DFT results

crystal  symmetry  experimental value  functional  remark  formation energy [eV atom⁻¹]
orthorhombic ZrSc$_{2}$N  Immm, orthorhombic  -  HSE  doubtful: it includes the strain energy of another functional's geometry  -0.97
tetragonal PbLiNaGeS$_{4}$  I-4, tetragonal  -  r2SCAN+rVV10+SOC  -  -0.94
monoclinic HfPbK$_{2}$Te$_{4}$  P2/m, monoclinic  -  GGA-PBEsol  -  -0.81
monoclinic ordered HgSe$_{0.5}$S$_{0.5}$  C2/m, monoclinic  -  HSE  -  -0.16
tetragonal Ag$_{2}$ScSb  P4/mmm, tetragonal  -  HSE  doubtful: it includes the strain energy of another functional's geometry  -0.43
tetragonal InNaS$_{2}$  I-42d, tetragonal  -  TM  doubtful: it relaxed to a cell whose proportions differ from the given one's by over 8%  -0.93
rhombohedral KBrF$_{6}$  R-3m, rhombohedral  -  AM05  doubtful: it includes the strain energy of another functional's geometry  -1.48
rhombohedral Sn$_{2}$LiNaCl$_{6}$  R3, rhombohedral  -  r²SCAN  -  -1.51
tetragonal AgGdTe$_{2}$  P-42$_{1}$m, tetragonal  -  HSE  -  -1.10
tetragonal In$_{2}$ScYN$_{4}$  P4mm, tetragonal  -  r2SCAN+D3(BJ)-ATM  -  -1.03
chalcopyrite CdSnAs2  I-42d  formation enthalpy -60.7 kJ/mol  GGA-PBEsol  -  -0.09
Sc3Cu3SiGe2  P-62m  -  PET-OMat-S (machine-learned potential)  -  -0.66
GaAl4BN6  Cm  -  PET-MAD-S 1.6 (machine-learned potential)  -  -1.29
orthorhombic Sn$_{4}$Ga$_{2}$Co$_{2}$SrBa  Amm2, orthorhombic  -  GGA-PBEsol  -  -0.40
trigonal Al$_{2}$Ga$_{4}$As$_{3}$P$_{3}$  P3m1, trigonal  -  GGA-PBEsol  -  -0.38
orthorhombic Ni$_{2}$CuAl$_{3}$  Imma, orthorhombic  -  DFT-LDA  doubtful: it includes the strain energy of another functional's geometry  -0.44
trigonal PtTiS$_{3}$Te  P3m1, trigonal  -  r2SCAN-L  doubtful: it includes the strain energy of another functional's geometry  -0.79
trigonal Al$_{2}$GaPN$_{2}$  P3m1, trigonal  -  GGA-PBEsol  -  -0.75
monoclinic As$_{4}$O$_{5}$  P2$_{1}$/m, monoclinic  -  HSE06+D3(BJ)  -  -1.02
rhombohedral Ga$_{4}$Sr$_{2}$BaO$_{9}$  R32, rhombohedral  -  MACE-MPA-0+D3(BJ) (machine-learned potential)  -  -2.39
LuSc3In4  I4/mmm  -  SevenNet-l3i5 (machine-learned potential)  -  -0.45
HgP2  Pna21  -  DFT-LDA  doubtful: it includes the strain energy of another functional's geometry  0.00
cubic Cu$_{3}$Ge  Pm-3m, cubic  -  vdW-DF-cx  doubtful: it includes the strain energy of another functional's geometry  0.01
monoclinic Ag$_{3}$CuNa$_{2}$Cl$_{6}$  C2, monoclinic  -  DFT-LDA  doubtful: it includes the strain energy of another functional's geometry  -0.94
orthorhombic Al$_{2}$In$_{2}$As$_{3}$N  Amm2, orthorhombic  -  GGA-PBEsol  -  -0.23
tetragonal Cu$_{3}$NiSc$_{4}$  P4/mmm, tetragonal  -  r2SCAN+rVV10  -  -0.33
rhombohedral MoTiTaP$_{3}$  R3, rhombohedral  -  TM  -  -0.98
tetragonal AlZnTa  P4/nmm, tetragonal  -  r2SCAN+SOC  -  -0.10
Ga4AlP3NSb  Cm  -  r2SCAN+SOC  doubtful: it includes the strain energy of another functional's geometry  -0.38
orthorhombic MoNbSi$_{2}$  Imm2, orthorhombic  -  r²SCAN  -  -0.24
tetragonal In$_{2}$Cu$_{4}$TiHf  P4/mmm, tetragonal  -  r²SCAN  -  -0.18
Mg2CdZn2S5  R3m  -  HSE  -  -1.16